DFT results

PBEsol at r2SCAN's lattice run on monoclinic zirconium(IV) oxide (space group P21/c, No. 14), pair made of a Nb atom occupying a Zr lattice site and a C atom occupying an O lattice site, q = +3, 3-coordinate O site, point group C1 finished: ⟨d(C–O)⟩ over 2 O neighbors of the defect C = 1.481 Å
HSE06 at r2SCAN's lattice run on ordered Hf0.5Zr0.5O2 (space group Pc, No. 7), pair made of a C atom occupying an O lattice site and an Al atom occupying a Hf lattice site, orthorhombic (polar), (001) planes occupied alternately by Hf and Zr, defect charge +3, O site with CN = 3, C1 local symmetry finished: ⟨d(C–O)⟩ over 2 O neighbors of the defect C = 1.287 Å, ⟨d(Al–O)⟩ over 3 O neighbors of the defect Al = 1.832 Å